DFT results

* β-Al2TiO5 (#63): r2SCANh calculated Eg (direct) 4.70 eV, mass per unit volume 3.75 g cm⁻³, energy relative to the most stable decomposition products 24 meV per atom; vs measured: density 3.62 g/cm³ (orthorhombic)